crystal  space group  case  functional  remark  result  measured
Sc₃Ca₂Se₆  No. 12  at the lattice parameters of Ca₂Sc₃S₆  v2-sregTM  -  density of states within about 0.4 eV of the Fermi level 0.270 states/eV per atom  -
HfZrAsP  P-6m2  -  r²SCAN  -  lattice constant a 3.737 Å; lattice constant c 12.63 Å; density 8.168 g/cm³; mean distance to the nearest neighbour 2.624 Å  -
TiNiO₃  No. 146  -  PBEsol  doubtful: the cell isn't fully relaxed  formation energy -2.1 eV per atom  TiNiO3 (trigonal): formation enthalpy -1202.1 kJ/mol, or -2.4918 eV/atom (298 K)
NiPt₃Ge₄  No. 6  -  HSE06  -  density of states within about 0.2 eV of the Fermi level 0.243 states/eV per atom  -